DFT results

Crystal, System, Functional, Remark, ¹⁷O C_Q [MHz]
amorphous InGaZnO4 of low density (5.53 g/cm³), "O atom (bonded to 3 In; 3.25 Å from the defect) at interstitial H (charge -1; as a hydroxyl; nearest metals Ga at 2.4 Å, Zn at 2.5 Å, In at 3.1 Å, Ga at 3.4 Å and Zn at 3.6 Å)", LAK on r²SCAN geometries, "such values missed their lab check; a learned potential made the glass; metals trap two of the electrons, and in HSE06 such forms are almost never as stable as charge +1; includes a lasting rearrangement of the glass; the sign means little, as η is near 1", 3.05